We ran DFT-HSE06 on CaLaFeTiO6 (Pc) and found that its computed band gap is 3.47 eV. When FeGeO3 (C2/c) is calculated with DFT-HSE06, the computed band gap is 1.93 eV. When HfZrGe2 (Pmc21) is calculated with DFT-HSE06, the computed band gap is 0.00 eV. We ran DFT-HSE06 on Ra2CaCu2HgO6 (P4/mmm) and found that its computed band gap is 1.64 eV. When CuGaBr4 (P-42c) is calculated with DFT-HSE06, the computed band gap is 3.31 eV. We ran DFT-HSE06 on NH4Zn4(NH3)(PO4)3 (P-1) and found that its computed band gap is 5.79 eV. When ZnRhF6 (R-3) is calculated with DFT-HSE06, the computed band gap is 2.20 eV. We ran DFT-HSE06 on KBa2NpO5 (Immm) and found that its computed band gap is 2.99 eV. When SrGe2O5 (P-1) is calculated with DFT-HSE06, the computed band gap is 4.34 eV. We ran DFT-r2SCAN on LaCe2AcN4 (P2/m) and found that its computed band gap is 0.00 eV. When Cs3LaBi2Se6 (C2/m) is calculated with DFT-HSE06, the computed band gap is 2.59 eV. When Rb3PaU2O9 (P-3m1) is calculated with DFT-HSE06, the computed band gap is 3.88 eV. We ran GW (G0W0 from r2SCAN) on ZnBeS2 (Pna21) and found that its computed band gap is 5.25 eV. When Tl3NdPm2Te6 (C2/m) is calculated with DFT-HSE06 (remark: 4f levels left out), the computed band gap is 0.92 eV. We ran DFT-HSE06 on AcSbOSe2 (P4/nmm) and found that its computed band gap is 0.25 eV. When SrCuAlSe3 (P2_1/m) is calculated with DFT-HSE06, the computed band gap is 1.76 eV. We ran DFT-HSE06 on K3Cd2PtO6 (C2/m) and found that its computed band gap is 0.00 eV. When Mg2RhCu2 (R-3m) is calculated with DFT-r2SCAN, the computed band gap is 0.00 eV. We ran r2SCAN+rVV10 on Na2CeUTe4 (P2/m) and found that its computed band gap is 0.55 eV. When MgCd2WO6 (P2_1/c) is calculated with DFT-r2SCAN, the computed band gap is 3.03 eV. When C6H3N2SBr (P-1) is calculated with DFT-HSE06, the computed band gap is 3.24 eV. We ran DFT-HSE06 on La2ZrN2Te2 (I4/mmm) and found that its computed band gap is 1.07 eV. When ZnGaAl2 (P6_3/mmc) is calculated with DFT-r2SCAN, the computed band gap is 0.00 eV. When CsCeF5 (P2_1/c) is calculated with DFT-HSE06, the computed band gap is 4.52 eV.